First-principles data

FeReAs in P-62m, hexagonal; DFT (PBEsol); density of states N(E) averaged over approximately E<sub>F</sub> ± 0.2 eV 0.724 states/eV per atom; degree of spin polarisation around E<sub>F</sub> 22.57 %; highest spin moment of any atom 0.341 μ_B
ZrNbN2 in P4/mmm; DFT (PBEsol); unit-cell parameter a 3.152 angstrom; unit-cell edge length c 4.455 angstrom; density 7.961 g/cc; average nearest-neighbor distance 2.227 angstrom